When the (001) surface of LaBiO2I2 (P4mm) is calculated with r2SCAN+D4, the surface energy σ is 0.1 J/m2.